r2SCAN+rVV10 gives La3PtSi3 (space group Imm2, orthorhombic) a calculated electronic band gap of 0.00 eV.
DFT-HSE06 predicts that BaZn2O3 (space group Cmc21) has a calculated electronic band gap of 3.54 eV.
r2SCAN+rVV10 gives BiInTe (space group Pnma, orthorhombic) a calculated density of 7.23 g/cm^3, an E_hull (compound itself excluded from the hull) of -13 meV/atom and an energy of cohesion of 2.87 eV atom⁻¹.
HSE06 with spin-orbit coupling gives Cu2ZnSiTe2S2 (space group C2) a calculated electronic band gap of 1.66 eV.